First-principles data

At the PBEsol ΔSCF on r²SCAN+rVV10 geometries level, a C atom (in C2H6In; bonded to 3 H and In; one of 2 alike) of the adsorbed product of the step O-H* + InMe3 → O-InMe2* + CH4 on α-quartz SiO$_{2}$(0001) with a geminal silanol density of 9.7 nm⁻² (0.70 nm⁻² coverage) (remark: not checked against measurements; the product may have lower forms) shows a C 1s core-level shift (CLS) referenced to C with 3 H and one In as bonded neighbors in the free TMIn molecule of 0.02 eV.